Computed values

[HISS + transition-state theory with r2SCAN prefactors] H at an interstitial site in amorphous In-Si-Zn oxide (In:Si:Zn = 3:1:2 at. ratio), sample #6, 145 atoms (remark: a learned potential made the glass; the activation energy is too high, to judge by measurements on In-Ga-Zn oxides): log10 of the defect diffusion coefficient in cm²/s for charge state +1 at 100 °C = -18.0, log10 of the defect diffusion coefficient in cm²/s for charge state +1 at 200 °C = -14.6, log10 of the defect diffusion coefficient in cm²/s for charge state +1 at 300 °C = -12.4, log10 of the defect diffusion coefficient in cm²/s for charge state +1 at 400 °C = -10.8
[HISS + transition-state theory with r2SCAN prefactors] V_O defect in amorphous Ga₂O₃, sample #6, 180 atoms (remark: a learned potential made the glass; not checked against measurements; corrected for the glass's own relaxation): log10 defect diffusivity (cm²/s), 100 °C, EF at conduction band minimum, trapping at q = 0 = -36.9
[HSE06 (relaxed in HSE06) + transition-state theory with r2SCAN prefactors] H at an interstitial site in amorphous In-Ga-Zn oxide (In:Ga:Zn = 5:1:3 at. ratio), sample #5, 168 atoms (remark: a learned potential made the glass; the activation energy is too high, to judge by measurements; the highest saddle's energy is only estimated): log10 of the defect diffusion coefficient in cm²/s for charge state +1 at 100 °C = -21.4, log10 of the defect diffusion coefficient in cm²/s for charge state +1 at 200 °C = -16.9
[HISS + transition-state theory with r2SCAN prefactors] H_i defect in amorphous In-Hf oxide, cation ratio In:Hf = 5:1, sample #6, 155 atoms (remark: a learned potential made the glass; the activation energy is too high, to judge by measurements on In-Ga-Zn oxides): log10 of the defect diffusion coefficient in cm²/s for charge state +1 at 100 °C = -23.7, log10 of the defect diffusion coefficient in cm²/s for charge state +1 at 200 °C = -18.8, log10 of the defect diffusion coefficient in cm²/s for charge state +1 at 300 °C = -15.5, log10 of the defect diffusion coefficient in cm²/s for charge state +1 at 400 °C = -13.2
[HSE06 + transition-state theory with r2SCAN prefactors] oxygen vacancy (V_O) in amorphous indium gallium zinc oxide with In:Ga:Zn = 3:1:2, sample #3, 168 atoms (remark: a learned potential made the glass; not checked against measurements; corrected for the glass's own relaxation): log10 defect diffusivity (cm²/s), 300 °C, EF at conduction band minimum, trapping at q = 0 = -13.8
[HSE06 + transition-state theory with r2SCAN prefactors] H_i defect in amorphous Ga-Zn oxide, cation ratio Ga:Zn = 2:1, sample #8, 168 atoms (remark: a learned potential made the glass; the activation energy is too high, to judge by measurements): log10 defect diffusivity (cm²/s), 300 °C, EF at conduction band minimum, trapping at q = -1 = -12.1, log10 defect diffusivity (cm²/s), 400 °C, EF at conduction band minimum, trapping at q = -1 = -10.6
[HSE06 + transition-state theory with r2SCAN prefactors] H_i defect in amorphous In-Sn oxide, cation ratio In:Sn = 9:1, sample #1, 153 atoms (remark: a learned potential made the glass; the activation energy is too high, to judge by measurements on In-Ga-Zn oxides): log10 of the defect diffusion coefficient in cm²/s for charge state +1 at 100 °C = -18.3, log10 of the defect diffusion coefficient in cm²/s for charge state +1 at 200 °C = -14.6, log10 of the defect diffusion coefficient in cm²/s for charge state +1 at 300 °C = -12.2, log10 of the defect diffusion coefficient in cm²/s for charge state +1 at 400 °C = -10.5